DFT results

r2SCAN meta-GGA gives Fe9Al2Zn [P-3m1] an elastic constant C13 of 80.40 GPa, an elastic constant C33 of 348.3 GPa, an elastic constant C44 of 49.63 GPa, a maximum local spin moment of 2.643 μ_B, a Poisson's ratio (Hill) of 0.366 and an isotropic aggregate V_P of 5.759 km s⁻¹. LAK predicts that YInOTe2 [P4/nmm] has a N(E) within ~0.2 eV of E_F of 0.368 states/eV per atom. BLYP predicts that Y2ZrIr3 [P4/mmm] (-2% biaxial strain in the (001) plane) (remark: doubtful) has a N(E) within ~0.2 eV of E_F of 0.410 states/eV per atom. r2SCAN meta-GGA gives yttrium scandium copper oxide (YScCu2O4) [P-3m1] an electron effective mass m* of 0.97 m_e. r2SCAN meta-GGA predicts that the V-Rh-Pt compound V2Rh3Pt [Cmmm] (+4.5% shear deformation between [010] and [001]) has a N(E) within ~0.2 eV of E_F of 0.929 states/eV per atom, a ΔE vs. the undeformed cell of 11.52 meV per atom and a shear component of the stress tensor of 5.988 GPa. SevenNet-l3i5 (machine-learned potential) predicts that Ir2Pd2SbAs [P4mm] has an average volume per atom of 17.3 A^3/atom. HSE06 hybrid DFT predicts that CsRbO2 [C2] (C2 order with 62% unlike pairs) has an average volume per atom of 24.6 A^3/atom. DFT (PBEsol) gives the Mg-Zn-Ga-Al compound MgZnGaAl2 [I4mm] a calculated energy gap of 0.00 eV.